Q: What does harmonic transition-state theory on r²SCAN+rVV10//rev-vdW-DF2 give for SiHCl$_{2}$(a) → SiCl$_{2}$(a) + H(a) on the Ru(0001) facet (remark: the same calculation in rev-vdW-DF2 missed its lab check on barriers)?
A: The log10 of the forward rate constant in s⁻¹ at 200 °C is 13.0, the log10 of the forward rate constant in s⁻¹ at 300 °C is 13.0, the log10 of the forward rate constant in s⁻¹ at 400 °C is 13.0 and the log₁₀(k_−1/s⁻¹), reverse step, per site with θ = 1 for each reacting adsorbate, T = 300 °C is 11.9.

Q: What does RPBE on rescaled rev-vdW-DF2 geometries give for substitutional Sn at the Ni site 0.3 Å below the Ni/Si-terminated NiSi(111) surface (b < a < c setting, Sn relaxes off-site) (remark: the same calculation in rev-vdW-DF2 missed its lab check on pure metals; metastable, as the impurity lies lower away from the site; reference state: metastable, as a structure with a displaced host atom lies over 1 eV lower)?
A: The segregation energy relative to the equivalent site 4.0 Å below the surface (negative if this site is favored) is -3.00 eV.

Task: estimate the HISS result for an O vacancy with added H and F near the interface of amorphous HfO2 on amorphous InGa3Zn2O8 (0.7 Å into the amorphous InGa3Zn2O8 from interface 1) (remark: one site in one model; a nearby site is lower; a lower state of another sort isn't counted; a lower structure may be missing; not checked against measurements).
Answer: binding energy (positive if bound) relative to a free H atom and a free F atom (charge +2 before and after) 7.22 eV, binding energy (positive if bound) relative to a free H atom and a free F atom (Fermi level at the VBM of amorphous InGa3Zn2O8) 7.22 eV and binding energy (positive if bound) relative to a free H atom and a free F atom (Fermi level at mid-gap of amorphous InGa3Zn2O8) 7.22 eV

Q: What does HSE06 ΔSCF on r²SCAN+rVV10 geometries give for a C atom (bonded to H and 2 C; one of 3 alike) of intact adsorbed pyridine on amorphous Al$_{2}$O$_{3}$ bearing 7.2 OH groups per square nanometer (areal coverage of 0.90 per square nanometer) (remark: not checked against measurements; one small patch, and a learned potential made the glass; the surface is metastable, as it has a lower form)?
A: The core-level C 1s binding-energy shift (relative to C bonded to H and 2 C in gaseous pyridine, 1.39 and 1.39 Å from its heavy neighbours) is 0.35 eV.

Task: estimate the scalar-relativistic r²SCAN result for the xenon–osmium neutral-atom pair in isolation (lowest state identified, negative values mean the osmium end is negative).
Answer: μ at 1.5 Å separation -0.30 D, μ at 1.6 Å separation -0.35 D, μ at 1.8 Å separation -0.04 D, μ at 2 Å separation -0.61 D, μ at 2.2 Å separation -0.93 D and μ at 2.4 Å separation -3.46 D

Task: estimate the r²SCAN+rVV10 result for a single Au adatom on Si(100)-(2×1), with one Cl on each dimer atom (remark: this method missed its lab check on barriers; it lies within the top layers, so is no ordinary adatom; may depend on the cell and k-mesh).
Answer: ΔE$_{hop}$, second easiest direction 0.866 eV

Task: estimate the HSE06-D3(BJ)//r²SCAN+rVV10 result for the reaction H* + H* → H2(g) (recombinative desorption) at the two atoms of one dimer (Si-H and Ge-H) on H-terminated Si$_{0.5}$Ge$_{0.5}$(001)-(2×1) at the in-plane lattice parameter of Si (−2.0% strain) (surface supercell of 2.36 nm²) (remark: not checked against measurements; one random arrangement of the alloy; other bonds change too; the surface rearranged as it relaxed).
Answer: reaction energy including product desorption 1.76 eV, reaction energy, final state = products on the surface before desorption 1.67 eV and product desorption energy 0.09 eV

Task: estimate the PBEsol + Kubo-Greenwood result for niobium atoms randomly occupying aluminum lattice sites in tetragonal Al$_{3}$Nb in I4/mmm (D0₂₂-type, defect concentration 4% on the aluminum sublattice, 3.1 per 100 sites overall, no phonons, direction-averaged) (remark: not checked against measurements; over 15% unsure, as the sampled cells differ; the true value may be far higher, owing to localization; the host has few or slow carriers, so it may be off severalfold).
Answer: ρ$_{res}$ 396 μΩ-cm and specific residual resistivity of the defects ρ$_{0}$/c 130 μΩ cm per % of sites

Task: estimate the LDA on r²SCAN+rVV10 geometries result for a freestanding (001)-oriented monoclinic ZrO$_{2}$ (P21/c) thin film with a thickness of 6 cation layers (bare slab, in-plane cell relaxed, areas from the unrelaxed cell) (remark: not checked against measurements; the film left that phase as it relaxed, and what it became depends on the search).
Answer: surface excess energy per unit area relative to the parent crystal, averaged over both sides 1.291 J m-2, ΔE vs. bulk monoclinic (P21/c) 360.5 meV per cation and absolute electrostatic potential energy difference between the vacuum regions on either side of the slab 0.00 eV

Task: estimate the transition-state theory on ωB97M-V//r²SCAN+rVV10 result for tris(dimethylamino)silane adsorbed on a-Si$_{3}$N$_{4}$ with an areal density of 4.3 per nm² for NH$_{2}$ and 4.3 per nm² for NH (1.16 nm² supercell, gas pressure 10 Pa) (remark: not checked against measurements; one patch of a glass that a learned potential made; the reference surface relaxed to a lower form; the slab has a lower form).
Answer: log10(equilibrium coverage) of the molecularly adsorbed species at 250 °C, as a fraction of sites and with reactions neglected -6.2

Task: estimate the CCSD(T)//ωB97X-D3(BJ) result for the vapor-phase ligand metathesis of PtCl2(CO)2 with AlH3 giving PtHCl(CO)2 and AlH2Cl (remark: not checked against measurements).
Answer: heat of reaction ΔH at 298 K -142.8 kJ mol⁻¹

Task: estimate the r²SCAN+rVV10//rev-vdW-DF2 result for the reaction MoNF2* + H* → MoNF* + HF* on Mo/N-terminated β-Mo2N(001) (remark: this method puts whole depositions too far uphill).
Answer: reaction energy with each species adsorbed separately 1.55 eV

Q: What does r²SCAN+rVV10//rev-vdW-DF2 give for an adlayer of Cp on Hf/N-terminated HfN(100) (1.54 nm² cell) (remark: not checked against measurements)?
A: The mean formation energy per adsorbate at 0.6 per nm², against CH$_{4}$(g) and H$_{2}$(g) is 4.39 eV, the mean formation energy per adsorbate at 1.3 per nm², against CH$_{4}$(g) and H$_{2}$(g) is 4.37 eV, the mean formation energy per adsorbate at 1.9 per nm², against CH$_{4}$(g) and H$_{2}$(g) is 4.35 eV and the mean formation energy per adsorbate at 2.6 per nm², against CH$_{4}$(g) and H$_{2}$(g) is 4.37 eV.

Task: estimate the HSE06 band edges on the r²SCAN+rVV10 line-up result for an MFM capacitor at V = 0 (film: Pca21 Hf$_{0.5}$Zr$_{0.5}$O$_{2}$ (111), both electrodes: Ru (0001)) (6 cation planes thick, ordered alloy, hcp Ru strained to fit the film, abrupt single-domain model, polarization counted from cubic fluorite, with 1 O removed for each outermost cation at its top interface, polarized toward the top interface) (remark: this method missed its lab check).
Answer: n-type SBH (polarization away from the interface) 2.14 eV, n-type SBH (polarization into the interface) 1.85 eV, p-type SBH (polarization away from the interface) 3.59 eV and Φ$_{p}$ (P pointing toward the interface) 3.88 eV

Q: What does ωB97M-V//PBE0-D3(BJ) give for the gas-phase reaction BH2I → BH2 + I (remark: not checked against measurements)?
A: The bond dissociation energy at 298 K (as an enthalpy) is 355.2 kJ mol⁻¹, the ΔG (298 K, 1 bar) is 319 kJ mol⁻¹, the ΔG (500 K, 1 bar) is 294 kJ mol⁻¹ and the ΔG (700 K, 1 bar) is 269 kJ mol⁻¹.

Task: estimate the GGA-PBEsol result for polar orthorhombic (Pca21) Hf0.5Zr0.5O2 with S on 3.12% of the anion sites (zero stress, one Hf$_{16}$Zr$_{16}$O$_{62}$S$_{2}$ SQS supercell, coherent switching, oxygen moving across the cation planes, Pbcm pathway) (remark: not checked against measurements).
Answer: ferroelectric switching barrier 107.1 meV per formula unit, energy of the switched state relative to the initial state, with the dopant sites unchanged 1.1 meV per formula unit and c-axis spontaneous polarization, half the polarization change on switching 59.5 μC/cm2